Computed values

formula  case  theory  remark  diffusion barrier of interstitial N along [-111] [eV]  diffusion barrier of interstitial N along [1-12] [eV]
N diffusion along the coincidence interface of Mo(110) with N-terminated wurtzite AlN(000-1)  matched at 6:5 surface cells, rotated by 19.5°, AlN strained by 1.4% and -0.6%  r2SCAN  this method missed its lab check; an idealized interface  1.92  1.94